Compound, Symmetry, System, Functional, Remark, Result
Ti3Mo2Cu, P4/mmm, -, EAM (force field), -, volume 16.0 Å³ per atom
trigonal HfRuBr6, P-31m, -, PET-MAD-S 1.6+D3(BJ) (machine-learned potential), -, energy of formation -1.34 eV per atom
tetragonal LiBiOSe, P4/nmm, "(001) in-plane biaxial strain of -2.25%, no out-of-plane cell relaxation", r2SCAN+D3(BJ), -, lowest optical phonon at the zone centre (negative if imaginary) 64.56 cm⁻¹; mean electronic relative permittivity 7.670; long-wavelength refractive index (mean over directions) 2.769; birefringence (extraordinary less ordinary index) -0.278
monoclinic Ga2Al2P3Sb, C2, -, GFN1-xTB (tight binding), without LO-TO splitting, top optical phonon 404 cm⁻¹